Simulation summary

Task: estimate the r2SCAN meta-GGA result for Ba2HfO2S2 in I4/mmm, #139.
Answer: density-of-states mass of conduction electrons 1.8 m_0, CB effective density of states at 300 K 6.2e+19 cm^-3, gap to the next-higher conduction band 0.00 eV, hole eff. mass 0.79 m_0, valence-band density-of-states effective mass 1.6 m_0 and VB effective density of states at 300 K 5e+19 cm^-3

Task: estimate the r2SCAN meta-GGA result for Na3WH8 in I-42m.
Answer: density-of-states mass of conduction electrons 7.4 m_0, CB effective density of states at 300 K 5e+20 cm^-3, CB1–CB2 separation within the CBM spin channel 1.93 eV, hole eff. mass 11 m_0, valence-band density-of-states effective mass 8.8 m_0 and VB effective density of states at 300 K 6.6e+20 cm^-3